Calculated properties

| crystal | case | theory | shortest Zn-Rh distance [Å] | Bader charge of the Zn solute [e] | expansion normal to the boundary, relative to the clean one [Å] |
|---|---|---|---|---|---|
| Zn at the (221)[1-10] Σ9 STGB of fcc Rh | substitutional at Rh site, 2.31 solute atoms/nm² | r2SCAN | 2.65 | 0.50 | 0.00 |